First-principles data

Calculations on Mg$_{14}$TiZn (P$\bar{6}$m2, No. 187) with r2SCAN yield a Ti 3d orbital occupancy per atom of 3.3, an occupied Ti 3d band center relative to the Fermi level of -0.86 eV, a Zn 3d orbital occupancy per atom of 10 and an occupied Zn 3d band center relative to the Fermi level of -7.35 eV. With r2SCAN, we obtain for PtCuZn6 (R-3m) a real part ε$_{1}$ of the complex permittivity for 633 nm light of -8.3 and an ε″(633 nm) of 19. Calculations on Sn$_{5}$Te$_{6}$ (R$\bar{3}$m, No. 166) with r2SCAN+rVV10 yield an interband imaginary permittivity ε″ at 3 eV of 22 and an interband imaginary permittivity ε″ at 5 eV of 4.0. Calculations on B$_{2}$Fe$_{5}$Zr (Immm, No. 71) with r2SCAN yield a net spin moment of 1.4 μ_B/atom. With r2SCAN, we obtain for Sb$_{3}$Sc$_{5}$ (Pnma, No. 62) (remark: metallic, and in good metals electrons carry most of the heat) a ratio of bulk modulus to shear modulus of 1.76, a longitudinal wave velocity of 5.11 km/s, a transverse wave speed c$_{T}$ of 2.91 km/s, an average acoustic velocity of 3.23 km/s, a T$_{D}$ of 337 K and a minimum lattice thermal conductivity of 0.74 W/mK. Calculations on A15 SbTa$_{3}$ with r2SCAN yield a real part ε$_{1}$ of the complex permittivity for 633 nm light of 5.4 and an ε″(633 nm) of 26. Calculations on MgNi$_{9}$Sb$_{2}$ (P4/mmm, No. 123) with r2SCAN yield a minimum magnesium–nickel bond distance d$_{min}$ of 2.56 Å, a nearest-neighbour spacing d(Ni–Ni) of 2.56 Å and a minimum nickel–antimony bond distance d$_{min}$ of 2.57 Å. With r2SCAN, we obtain for AgCaSrZn (Amm2, No. 38) a hyperbolic spectral bandwidth Δ(ħω) of 0.00 eV and an average interband ε₂ between 800 and 2500 nm of 33. With r2SCAN, we obtain for CaCuRhSr (Amm2, No. 38) a plasma energy ħω_p of 2.07 eV, a √⟨v_F²⟩ of 3.33 ×10⁵ m/s, a figure of merit ρ$_{0λ}$ of 42.9 ×10⁻¹⁶ Ω m², a min. plasma freq. of 1.90 eV, an ω$_{p}$,max of 2.17 eV and a resistivity–mean free path product along the best axis of 34.1 ×10⁻¹⁶ Ω m². With r2SCAN, we obtain for scheelite-type BiF$_{4}$Li a shear elastic modulus of 26.6 GPa, a Young's modulus E of 71.7 GPa, a lateral contraction ratio ν of 0.35, a crystallographic density D$_{x}$ of 6.22 g/cc, a bulk modulus B of 77.3 GPa and a Ranganathan–Ostoja-Starzewski anisotropy index of 0.81. Calculations on NaCrV2O7 (C2) with r2SCAN+U shifted to the HSE06 gap yield a real part of the refractive index at 589 nm with the electric field 13° off the a axis of 2.14, an index of refraction along b at a wavelength of 589 nm of 2.19 and a principal refractive index at 589 nm (axis inclined 26° to c) of 2.24. Calculations on MoSe$_{8}$W$_{3}$ (P$\bar{6}$m2, No. 187) with r2SCAN+rVV10 shifted to the HSE06 gap yield a theoretical E$_{onset}$ − E$_{g}$ of 0.48 eV, a photon energy hν at the 10 per micron onset of direct absorption of 2.07 eV, a direct optical absorption coefficient α at λ = 589 nm of 12 per μm and a photovoltaic efficiency limit of a 0.5 μm film from direct optical transitions of 19.1 %.